First-principles data

At the LDA level, a neutral Ti vacancy (4-fold site) in a sheet of Ti2N2FBr (24-atom cell) (remark: doubtful) shows an ionization potential of 7.8 eV.
According to PBE+D3, a sheet of Al6Te2SSe3 (remark: doubtful) has an ionization potential of 5.3 eV.
According to PBE, a (110) film of InSb (about 9 Å thick) has an ionization potential of 4.6 eV.
At the PBE level, a (11-20)-oriented surface of trigonal Ga2NAs in P3m1 (7.3 Å thick layer) shows an ionization potential of 5.0 eV.
According to revPBE, a (010)-oriented surface of monoclinic ordered In0.75Al0.25P in Cm (4.1 Å thick layer) has an ionization potential of 5.4 eV.
At the PBEsol level, a (11-20)-oriented surface of rhombohedral LiScS2 in R-3m (3.7 Å thick layer) shows an ionization potential of 6.3 eV.
According to SCAN, the (110) surface of fluorite-type SrCl2 in Fm-3m (7.3 Å film) has an ionization potential of 6.3 eV.
At the PBE level, a sheet of 1T-platinum diselenide (2L) shows an ionization potential of 4.8 eV.
According to r2SCAN, a sheet of rhombohedral bismuth telluride (2L) has an ionization potential of 5.2 eV. When Bi2Te3 (R-3m) is measured, the ionisation energy is 5.3 eV (photoemission threshold).
At the LDA level, a (11-20)-oriented surface of rhombohedral PbSnSSe in R3m (8.4 Å thick layer) shows an ionization potential of 4.6 eV.
According to rev-vdW-DF2, a (010)-oriented surface of orthorhombic magnesium silicon nitride (9.7 Å thick layer) has an ionization potential of 5.7 eV.
According to r2SCAN+D3(BJ), a sheet of Sn2Ge2TeSe7 (remark: doubtful) has an ionization potential of 5.9 eV.
At the HSE06@PBE level, a sheet of hexagonal ordered GaTe0.5Se0.5 in P6_3mc (3L) (remark: doubtful) shows an ionization potential of 5.8 eV.
At the r2SCAN level, a sheet of AlGaSeS (remark: doubtful) shows an ionization potential of 5.7 eV.
At the revPBE+D3(BJ) level, the (110) surface of AlN in F-43m (10.8 Å film) shows an ionization potential of 5.4 eV. In the lab, AlN (P63mc) shows an ionisation energy of 9.5 eV (air-exposed epitaxial film, unchanged after sputter and anneal, synchrotron ARUPS).
According to HSE06@PBE, a (010)-oriented surface of monoclinic ordered Na0.5Li0.5S in C2/m (9.2 Å thick layer) has an ionization potential of 5.6 eV.
At the r2SCAN level, a (010)-oriented surface of monoclinic SnSi2CGe2 in Cm (3.7 Å thick layer) shows an ionization potential of 5.0 eV.
At the PBEsol level, a (010)-oriented surface of orthorhombic tantalum pentoxide (Ta2O5) in Pmmn (13.0 Å thick layer) shows an ionization potential of 5.6 eV.
According to PBEsol, the (100) surface of Ga3As2Sb in Imm2 (6.2 Å film) has an ionization potential of 4.9 eV.
At the PBE0@PBE level, a sheet of CdI2-type hafnium disulfide (3L) shows an ionization potential of 7.2 eV.
According to r2SCAN+rVV10, a (101)-oriented surface of tetragonal thallium indium diselenide (TlInSe2) in I4/mcm (5.1 Å thick layer) has an ionization potential of 5.5 eV.
At the r2SCAN+D3(BJ) level, a (100)-oriented surface of orthorhombic Zn5S2Se2Te in Imm2 (4.0 Å thick layer) shows an ionization potential of 5.4 eV.
According to r2SCAN, a (11-20)-oriented surface of rhombohedral silver cobalt oxide (AgCoO2) in R-3m (8.5 Å thick layer) has an ionization potential of 4.8 eV.
At the RPBE level, a (010)-oriented surface of monoclinic HfSnO4 in P2_1/m (5.2 Å thick layer) shows an ionization potential of 5.7 eV.
At the PBEsol level, a sheet of PbBi2Te4 shows an ionization potential of 5.4 eV.
According to HSE06, a sheet of ZrSnS2Se2 in Pm (2 layers) (remark: doubtful) has an ionization potential of 6.4 eV.
According to PBE, a (110)-oriented surface of anatase-type zirconia (7.1 Å thick layer) has an ionization potential of 5.9 eV.
At the LDA level, a (100)-oriented surface of tetragonal MgBi2O6 in P4_2/mnm (4.9 Å thick layer) shows an ionization potential of 8.1 eV.
At the PBE level, a sheet of Ga2SeS shows an ionization potential of 5.5 eV.
According to rSCAN, a sheet of SnGeSb4Se8 (remark: doubtful) has an ionization potential of 5.7 eV.
According to r2SCAN, the (11-20) surface of ScGa3C3 in P-6m2 (8.6 Å film) has an ionization potential of 4.0 eV.
At the WC level, a sheet of Bi2InSbTe6 (remark: doubtful) shows an ionization potential of 5.0 eV.